DFT results

[r²SCAN] trigonal CoNiCu4(11-20) surface (space group P3m1, no. 156), 6.2 Å film: magnetic moment per atom = 0.4 μB/atom
[r²SCAN] tetragonal Cs2NiCl5(100) surface (space group I4mm, no. 107), 7.2 Å film: magnetic moment per atom = 0.1 μB/atom
[HSE06] Fe2CuAl3, slab cut parallel to the (110) plane, about 8 Å thick, with Ag for the outermost Cu: magnetic moment per atom = 0.8 μB/atom
[r²SCAN] Nb2V3Mo2 (space group R-3m), (0001) surface, 6.2 Å film: magnetic moment per atom = 0.8 μB/atom
[LDA] trigonal CoAg2Cu3 (space group P-3m1, no. 164): magnetic moment per atom = 0.2 μB/atom
[HSE06] tetragonal Ir5CoAl4(110) surface (space group P4/mmm, no. 123), 6.3 Å film: magnetic moment per atom = 0.2 μB/atom
[HSEsol] orthorhombic Ni5Al(001) surface (space group Pmmn, no. 59), 9.9 Å film: magnetic moment per atom = 0.5 μB/atom
[HSE06] CoCu2Al (space group R3m): magnetic moment per atom = 0.5 μB/atom
[BEEF-vdW] tetragonal VMn2Al5(100) surface (space group I4/mmm, no. 139), 9.5 Å film: magnetic moment per atom = 0.7 μB/atom
[HISS] RhCo (space group P4/mmm): magnetic moment per atom = 1.6 μB/atom
[HISS] hexagonal Y6MnSn2(10-10) surface (space group P-62m, no. 189), 14.0 Å film: magnetic moment per atom = 0.0 μB/atom
[SOGGA] tetragonal CoPt5(110) surface (space group P4/mmm, no. 123), 7.7 Å film: magnetic moment per atom = 0.5 μB/atom
[r2SCAN+rVV10] FeTi2Si2 (space group C2/m), (010) surface, 5.6 Å film: magnetic moment per atom = 0.5 μB/atom
[PBEsol] trigonal CoAu2Ga2 (space group P3m1, no. 156): magnetic moment per atom = 0.2 μB/atom
[HSE06] monoclinic TlCuBiCl6 (space group C2, no. 5): magnetic moment per atom = 0.1 μB/atom
[PBEsol] orthorhombic TlFeBr4(001) surface (space group Pnna, no. 52), 10.1 Å film (remark: not the ground state): magnetic moment per atom = 0.8 μB/atom
[r²SCAN] cubic MgTm (space group Pm-3m, no. 221): magnetic moment per atom = 0.8 μB/atom
[BEEF-vdW] BaSrV4Mo2O16 (space group C2/m): magnetic moment per atom = 0.2 μB/atom
[PBEsol] FeRh2Ge, slab cut parallel to the (100) plane, about 8 Å thick (on the ordered crystal's own axes): magnetic moment per atom = 0.9 μB/atom
[HSE06] rhombohedral CuAlF6 (space group R-3, no. 148): magnetic moment per atom = 0.2 μB/atom
[PBEsol] monoclinic Fe4ZnGa(100) surface (space group C2/m, no. 12), 3.5 Å film: magnetic moment per atom = 1.7 μB/atom
[r²SCAN] rhombohedral FeCo2Ni2(11-20) surface (space group R3m, no. 160), 7.4 Å film: magnetic moment per atom = 1.7 μB/atom
[PBEsol] tetragonal HfVAu4(110) surface (space group P4/mmm, no. 123), 9.8 Å film: magnetic moment per atom = 0.3 μB/atom
[PBEsol] tetragonal Zr2CrZn(110) surface (space group P4/mmm, no. 123), 11.5 Å film: magnetic moment per atom = 0.3 μB/atom